DFT results

We ran DFT-r2SCAN on La$_2$Pd$_4$Zn$_3$In (P$\bar{4}$m2) and found that its plasma energy is 4.19 eV, its Fermi velocity v$_F$ (rms) is 5.30 ×10⁵ m/s, its ρλ is 15.6 ×10⁻¹⁶ Ω m², its ħω_p,min is 3.63 eV, its ħω_p (max) is 4.45 eV and its ρλ along the most favorable axis is 13.7 ×10⁻¹⁶ Ω m². We ran DFT-r2SCAN on YPtGa2Al4 (P4/mmm) and found that its plasma energy is 4.41 eV, its Fermi velocity v$_F$ (rms) is 8.58 ×10⁵ m/s, its ρλ is 23.0 ×10⁻¹⁶ Ω m², its ħω_p,min is 4.20 eV, its ħω_p (max) is 4.52 eV and its ρλ along the most favorable axis is 22.9 ×10⁻¹⁶ Ω m². When La$_6$InGe$_2$S$_{14}$ (P3) is calculated with DFT-r2SCAN, the plasma energy is 0.77 eV, the Fermi velocity v$_F$ (rms) is 1.87 ×10⁵ m/s, the ρλ is 160 ×10⁻¹⁶ Ω m², the ħω_p,min is 0.44 eV, the ħω_p (max) is 1.18 eV and the ρλ along the most favorable axis is 67.4 ×10⁻¹⁶ Ω m². We ran DFT-r2SCAN on Sr$_5$GeSi$_2$ (I4/mcm) and found that its plasma energy is 1.34 eV, its Fermi velocity v$_F$ (rms) is 2.74 ×10⁵ m/s, its ρλ is 79.2 ×10⁻¹⁶ Ω m², its ħω_p,min is 0.59 eV, its ħω_p (max) is 1.59 eV and its ρλ along the most favorable axis is 55.9 ×10⁻¹⁶ Ω m². We ran r2SCAN+U+rVV10 on KCr$_2$F$_{12}$ (P$\bar{1}$) and found that its plasma energy is 0.49 eV, its Fermi velocity v$_F$ (rms) is 0.44 ×10⁵ m/s, its ρλ is 95.8 ×10⁻¹⁶ Ω m², its ħω_p,min is 0.14 eV, its ħω_p (max) is 0.76 eV and its ρλ along the most favorable axis is 41.4 ×10⁻¹⁶ Ω m². We ran DFT-r2SCAN on Ti$_2$RhAu$_6$ (C2/m) and found that its plasma energy is 2.77 eV, its Fermi velocity v$_F$ (rms) is 3.29 ×10⁵ m/s, its ρλ is 24.4 ×10⁻¹⁶ Ω m², its ħω_p,min is 1.99 eV, its ħω_p (max) is 3.48 eV and its ρλ along the most favorable axis is 17.6 ×10⁻¹⁶ Ω m². We ran r2SCAN+rVV10 on Ba$_{12}$Pd$_5$Ag (C2/m) and found that its plasma energy is 2.02 eV, its Fermi velocity v$_F$ (rms) is 3.55 ×10⁵ m/s, its ρλ is 44.6 ×10⁻¹⁶ Ω m², its ħω_p,min is 1.79 eV, its ħω_p (max) is 2.42 eV and its ρλ along the most favorable axis is 32.9 ×10⁻¹⁶ Ω m². When AgSb$_2$As (P4mm) is calculated with DFT-r2SCAN, the plasma energy is 5.93 eV, the Fermi velocity v$_F$ (rms) is 9.52 ×10⁵ m/s, the ρλ is 14.2 ×10⁻¹⁶ Ω m², the ħω_p,min is 5.40 eV, the ħω_p (max) is 6.17 eV and the ρλ along the most favorable axis is 13.2 ×10⁻¹⁶ Ω m².